Simulation summary

gaseous MoO2F2, 10 Pa in 100 Pa N2 | unimolecular rate theory on ωB97M-V//PBE0-D3(BJ) (remark: this method missed its lab check on main-group rates) | log10(k_max / s⁻¹) for total one-step unimolecular decomposition at 100 °C, with k_max an upper bound -58.1 | log10(k_max / s⁻¹) for total one-step unimolecular decomposition at 200 °C, with k_max an upper bound -42.4 | log10(k_max / s⁻¹) for total one-step unimolecular decomposition at 300 °C, with k_max an upper bound -32.4 | log10(k_max / s⁻¹) for total one-step unimolecular decomposition at 400 °C, with k_max an upper bound -25.4
Ti-site vacancy in a-Ti42C17N41, mean of the per-site values | RPBE on r2SCAN geometries (remark: not checked against measurements; a learned potential made the glass; sites were chosen for an easy hop of the host's atom) | vacancy hopping barrier through exchange with a neighbouring Ti atom 1.33 eV
alpha-Al2O3, substitutional chlorine impurity at the oxygen site, in the q = +1 charge state | DFT (r2SCAN) | ⟨q_Bader⟩ over 2 Al atoms at 2.1 Å from the defect centre 2.49 e | ⟨q_Bader⟩ over 2 Al atoms at 2.3 Å from the defect centre 2.50 e | ⟨q_Bader⟩ over 6 O atoms at 2.7 Å from the defect centre -1.66 e | ⟨q_Bader⟩ over 4 O atoms at 2.8 Å from the defect centre -1.67 e | QTAIM charge of a single O atom 2.9 Å away from the defect centre -1.67 e | ⟨q_Bader⟩ over 2 O atoms at 3.9 Å from the defect centre -1.67 e
(111) facet of SrF2, reaction Sr* + 2 F* + 2 H(Me2amd)(g) → Sr vacancy + Sr(Me2amd)2(g) + 2 HF(g) (Me2amd = N,N'-dimethylacetamidinate) at a top Sr atom (originally bonded to 7 F), A = 1.29 nm² per surface cell | RPBE//r2SCAN+rVV10 (remark: r2SCAN+rVV10 missed its lab check on which materials etch) | overall reaction energy per atom removed 6.15 eV
InGaZnO4 (amorphous, low density, 5.24 g/cm³), O atom (bonded to 2 Ga and 1 Zn at 1.81 to 1.93 Å), quenched sample no. 2, free of defects | LAK on r2SCAN geometries (remark: such values missed their lab check; a learned potential made the glass) | nuclear quadrupole coupling constant C_Q of ¹⁷O 5.02 MHz
Pd5Ca (space group P6/mmm) | hybrid DFT (HSE06) (remark: not checked against measurements; this method has a lower state, which isn't used) | total Fermi surface area, summed over both spins 29.7 Å⁻² | average Fermi velocity 6.02 ×10⁵ m/s | Fermi-level DOS per atom 0.671 states/(eV atom)
Nb3Te (space group Pm-3n), r2SCAN structure | PBEsol + Boltzmann transport with a constant mean free path (remark: the same calculation in r2SCAN missed its lab check) | apparent carrier concentration from the magnitude of the mean Hall coefficient at 295 K 2.32 ×10²² cm⁻³ | Hall mobility per nanometre of carrier mean free path (T = 295 K) 2.16 cm2/V·s
zincblende BAs, substitutional lanthanum impurity at the boron site | hybrid DFT (HSE06) (remark: not converged with the cell's size) | zero-phonon line for electron capture in charge state +1 1.46 eV | lattice reorganization energy λ (e⁻ capture, initial q = +1) 0.14 eV | average phonon energy ⟨ħω⟩ for electron trapping at a defect of charge +1 38 meV | Huang–Rhys factor S (lower bound, electron capture, q = +1) 3.8 | classical barrier for nonradiative electron capture in the +1 charge state 3.01 eV | emission peak energy for radiative electron capture in charge state +1 1.32 eV
bare W(100), one impact of a neutral 15 eV He atom, incident along the normal, on a line that passes 1.87 Å from W at the top and 0.60 Å from W 1.5 Å below the top, slab at 0 K, at the moment of the greatest force on the projectile | PBEsol on r2SCAN geometries (remark: not checked against measurements; one trajectory, not a mean) | potential energy with respect to the substrate at rest and the projectile at infinite separation 10.90 eV
reaction [La(HO2)(H2O)7]²⁺ ⇌ [La(HO2)(OH)(H2O)6]⁺ + H⁺ in aqueous solution, ligand, in any protonation state: peroxide | r2SCAN-D4/SMD//B3LYP-D4 with no outer waters and a literature proton hydration energy (remark: the same calculation in ωB97M-V/SMD missed its lab check; the method's mean absolute error on like measurements is 4.0 log units) | ionisation constant pKa at 25 °C 12.7
epsilon-Cu15Si4 | optB88-vdW//rev-vdW-DF2 | ΔfH at T = 298 K within the harmonic approximation -0.013 eV atom⁻¹
isolated Al adatom on Al(111) biaxially compressed by 3% | transition-state theory on RPBE with r2SCAN+rVV10's prefactor (remark: not checked against measurements; only a scale, as the barrier is under 3 kT) | Γ_hop per path in the easiest direction at 25 °C 1.7e+12 s⁻¹ | Γ_hop per path in the easiest direction at 100 °C 1.9e+12 s⁻¹ | Γ_hop per path in the easiest direction at 250 °C 2.2e+12 s⁻¹ | Γ_hop per path in the easiest direction at 400 °C 2.4e+12 s⁻¹
monoclinic ZrO2, vacancy on the oxygen sublattice, charge +1, spin 1/2, on the O site with 3 Zr at a mean 2.09 Å, about C1 symmetry, nucleus: Zr with 6 O at 2.05 to 2.17 Å, 4.15 Å from the atom with the most spin | r2SCAN on HSE06 geometries (remark: hardly checked against measurements for such a metal; the orbital term is left out, and may be large; the isotropic part lacks core polarization; in a test radical the isotropic part was over 25% off the all-electron value) | axial hyperfine parameter b of ⁹¹Zr (defined by A∥ = a + 2b) -8.75 MHz
Cu (space group Fm-3m), cleavage through a sheet of Sb on Cu sites in the (100) plane, 3.92 Sb per nm² or 1 per 4 primitive cells of the plane, neutral cell, cut between atomic planes 1.79 Å apart | r2SCAN+rVV10 on r2SCAN geometries (remark: not checked against measurements) | change in the work of rigid separation from the pure host value, per antimony atom -1.48 eV | peak cohesive stress in unrelaxed cleavage, approximated by the stress at r2SCAN's peak-stress opening 19.6 GPa | peak traction change Δσ_max/σ_max,0 relative to the pure crystal (estimated at the r²SCAN peak opening) -22.4 %
O_N (inner site) in free-standing monolayer WSi2N4 | rev-vdW-DF2 (remark: not checked against measurements) | formation energy when neutral (from O2 gas and N2 gas) -0.14 eV
(0001) surface of 4H-SiC with every top-layer Si atom terminated by a single OH, Al atom (bonded to 2 C and Cl, and to O of the surface) of intact adsorbed AlMe2Cl, at a coverage of 1.02/nm² | HSE06 ΔSCF on r2SCAN+rVV10 geometries (remark: its lab check passed, but had no case like this; an idealized termination; its calibration, in a metal, may not carry over) | Al 2p3/2 core-level binding energy (CLBE, from the surface's pre-adsorption vacuum level, aligned to one measured peak) 78.07 eV
isolated K⁰–Cd⁰ atom pair, lowest state found, E(AB) − E(A) − E(B) | scalar-relativistic MP2 (remark: not checked against measurements) | interatomic potential energy U(r) at r = 3.5 Å 0.008 eV
dried amorphous SiO2 surface with strained, exposed Si and a free OH density of 1.4 nm⁻², Hf atom (bonded to O and 11 C, and to O of the surface) of intact adsorbed Hf(MeCp)2Me(OMe), at a coverage of 0.69/nm² | r2SCAN+rVV10 (remark: one small patch, and a learned potential made the glass; the surface is metastable, as it has a lower form) | Hf-O bond distance 2.27 Å | length of the shortest hafnium–carbon bond 2.30 Å | distance from Hf to its farthest bonded C neighbor 2.58 Å | Hf–O(surf) bond length 2.38 Å | z − z(top heavy atom of the adsorbate-free surface) 0.9 Å
gas-phase dissociative ionization e⁻ + GaMe2(vinyl) → GaMe2⁺ + C2H3 + 2 e⁻ | ωB97M-V//ωB97X-D3(BJ) (remark: not checked against measurements) | thermochemical threshold at 0 K 9.50 eV
a-In-Zn-O (cation ratio In:Zn = 1:5), O atom (bonded to 1 In and 3 Zn at 1.93 to 2.12 Å), quenched sample no. 2, free of defects | LAK on r2SCAN geometries (remark: such values missed their lab check; a learned potential made the glass) | nuclear quadrupole coupling constant C_Q of ¹⁷O -1.11 MHz
the gas-phase ligand exchange MoO2Br2 + SiH3N(CH3)2 → MoO2(N(CH3)2)Br + SiH3Br | ωB97X-D3(BJ) | internuclear separation of the reacting Mo–Br bond in the first reactant 2.38 Å | Mo–Br Mayer bond order in the first reactant (reacting bond) 1.03 | Hirshfeld partial charge on the Mo atom of the first reactant 0.83 e | Si–N bond length (reacting bond, second reactant) 1.72 Å | MBO of the reacting Si–N bond in reactant 2 1.11 | q(Si) (Hirshfeld, second reactant) 0.34 e
single Mn adatom on free-standing pristine monolayer h-BN under 4% biaxial tensile strain | r2SCAN+rVV10 (remark: this method missed its lab check) | binding energy at the most stable site, relative to the free atom (positive = bound) 0.16 eV | transition-state energy for penetration relative to the free atom 4.60 eV | E_f at the lowest-energy site (μ_Mn = bulk Mn) 3.29 eV | saddle-point energy for Mn permeation through the sheet, relative to bulk Mn 8.06 eV
polar orthorhombic (Pca21) Hf0.5Zr0.5O2 with N on 3.12% of the anion sites and compensating vacancies on 1.56% of the O sites, stress-free, one quasi-random Hf16Zr16O61N2 cell, single domain, axis 1 the long one and 3 along the polarization as counted from fluorite | DFT-PBEsol (remark: not checked against measurements) | piezoelectric constant e33 -1.10 C/m² | piezoelectric constant e31 -1.26 C/m² | piezoelectric constant e32 -1.38 C/m² | piezoelectric constant e15 -0.18 C/m² | piezoelectric constant e24 0.70 C/m²
a free-standing (112) film of 8 cation layers cut from tetragonal (P42/nmc) Hf0.5Zr0.5O2, indexed on a 3.6 × 3.6 × 5.2 Å cell, Hf and Zr in alternate planes, bare | PBEsol on r2SCAN+rVV10 geometries (remark: not checked against measurements) | bulk energy difference ΔE, parent phase minus monoclinic (P21/c) phase 106.6 meV per cation
gas-phase reaction Al(N(CH3)2)2Cl → Al(N(CH3)2)2 + Cl | CCSD(T)//PBE0-D3(BJ) (remark: not checked against measurements) | ΔH_rxn at 298 K 504.8 kJ mol⁻¹
amorphous Ga-Zn oxide (Ga:Zn = 5:1), O atom (bonded to 3 Ga; 3.51 Å from the defect) at interstitial H (charge +1; as a hydroxyl; nearest metals Ga at 2.4 Å, Zn at 2.4 Å, Ga at 2.6 Å, Ga at 3.1 Å and Ga at 3.2 Å) | LAK on r2SCAN geometries (remark: such values missed their lab check; a learned potential made the glass) | nuclear quadrupole coupling constant C_Q of ¹⁷O 4.95 MHz
Ge (space group Fd-3m), three-layer (111) twin lamella, two-interface total | DFT (r2SCAN) | normal displacement across the fault (positive for expansion) 0.022 Å
amorphous Ta2O5 with 4.7 OH per nm², reaction O-H* + Ru(EtCp)2 → O-Ru(EtCp)* + EtCpH (Ru(EtCp)2 = bis(ethylcyclopentadienyl)ruthenium) at a full inhibitor layer of butanethiol (bound by BuSH + OH* → C4H9S* + H2O; 3.1 per nm²), 1.27 nm² cell, gas at 10 Pa | transition-state theory on rev-vdW-DF2//r2SCAN+rVV10 (remark: not checked against measurements; from a constrained structure, not a true saddle; one patch of a glass that a learned potential made; the slab has a lower form; with estimated vibrations) | Arrhenius activation energy for reaction from the adsorbed state (250 °C) 1.39 eV | base-10 logarithm of the unimolecular rate constant from the adsorbed state in s⁻¹ at 250 °C -1.3 | log10 of the reactive sticking coefficient at 250 °C -14.4
the reaction Ru(PhEt)(chd)* → Ru(chd)* + PhEt* on Ru(10-11), PhEt: ethylbenzene, chd: 1,3-cyclohexadiene | harmonic transition-state theory on rev-vdW-DF2 (remark: this method missed its lab check on barriers; the path may rise further; only an estimate, as no saddle converged) | log10(kf/s⁻¹) at 200 °C 5.0 | log10(kf/s⁻¹) at 300 °C 6.4 | log10(kf/s⁻¹) at 400 °C 7.4 | log10 of the backward rate constant in site⁻¹ s⁻¹ at 300 °C and unit coverages -21.8 | log10 of the probability of reaction per surface impingement from the gas at 300 °C 0.0
decomposition of surface-bound SiH2I to surface-bound SiH2 and iodine adatom on Mo(110) | r2SCAN+rVV10//rev-vdW-DF2 (remark: not checked against measurements) | energy change of the surface reaction, each species adsorbed on its own -1.59 eV
gaseous HfCp2(NH2)2, name: diamidobis(cyclopentadienyl)hafnium | PBE0-D3(BJ)//ωB97X-D3(BJ) (remark: not checked against measurements; more diffuse functions might bind the anion more; the ion is at best metastable) | adiabatic EA -0.62 eV | negative-ion vertical detachment energy 0.16 eV
VSi2 (space group P6222), silicon-on-vanadium antisite | PBEsol + dilute-defect thermodynamics (remark: not checked against measurements) | effective defect formation energy in the stoichiometric compound at low temperature 3.25 eV